Simulation summary

tetragonal Cs₂CaI₄ (No. 139), Se-on-I substitution (2-fold site), 1 in 20 / DD-r2SCANH / net spin moment of the cell: 1 μB / largest spin moment on one atom: 0.522 μB
N2H3I3 (P21/m), neutral I vacancy (site 2 of 3), 32-atom cell / EV93 / net spin moment of the cell: 1 μB / largest spin moment on one atom: 0.430 μB
h-triiron tetraoxide (No. 63), As-on-O substitution (site 2 of 3), 1 in 24 / HISS (remark: doubtful: the cells may differ in a second way, such as a distortion that only some of them made, so their differences needn't come from the stated change) / net spin moment of the cell: 1 μB
monoclinic Sr₂ScGaO₅ (No. 8), Zn-on-Ga substitution, 1 in 4 / DFT-PBEsol (remark: doubtful: it relaxed to a cell whose proportions differ from the given one's by over 8%) / net spin moment of the cell: 0.639 μB / largest spin moment on one atom: 0.100 μB
tetragonal Sc₂TiInO (No. 123), Sn-on-Ti substitution, 1 in 6 / DFT-PBEsol / net spin moment of the cell: 0.075 μB
CoFCl, neutral Co vacancy defect in a sheet, 36-atom cell / DFT-HSE06 / net spin moment of the cell: 35 μB / largest spin moment on one atom: 2.772 μB
trigonal PbB₂O₃F₂ (No. 157), neutral F vacancy defect, 24-atom cell / rev-vdW-DF2 / net spin moment of the cell: 0.999 μB / largest spin moment on one atom: 0.090 μB
LiNbO3-type magnesium titanium trioxide, Te-on-Mg substitution, 1 in 8 / PBEsol+SOC / net spin moment of the cell: 1.997 μB / largest spin moment on one atom: 0.364 μB / largest orbital moment on one atom, in size: 0.011 μB
trigonal CsPdO₆I (No. 149), neutral Cs interstitial, 27-atom cell / WC (remark: doubtful: a missing or small moment may come from starting with too little spin, or none) / net spin moment of the cell: 0.000 μB / largest spin moment on one atom: 0.000 μB
trigonal ScAl₂N₃ (No. 156), neutral N vacancy defect (site 6 of 6), 48-atom cell / DFT-r2SCAN (remark: doubtful: the moment doesn't fit the electron count, so bands are partly filled on this k-mesh) / net spin moment of the cell: 0.625 μB / largest spin moment on one atom: 0.027 μB
triclinic Cs₂Al₂As₂O₉ (No. 2), Ge-on-As substitution, 1 in 4 / DFT-r2SCAN / net spin moment of the cell: 1 μB / largest spin moment on one atom: 0.767 μB
monoclinic KPO₂H₂ (No. 15), Si-on-P substitution, 1 in 4 / DFT-PBEsol / net spin moment of the cell: 1 μB / largest spin moment on one atom: 0.185 μB